Formula & Symmetry & Case & Theory & Remark & Vacuum work function [eV] \\
\hline
rhombohedral CuGa₄Ni₂Y & R3̄m & (101̄0) surface plane, 4.7 Å film & r²SCAN & doubtful: the cells may differ in a second way, such as a distortion that only some of them made, so their differences needn't come from the stated change & 3.78 \\
Rh3In & Pmmn & (001) surface, 9.5 Å film & HSE & - & 4.55 \\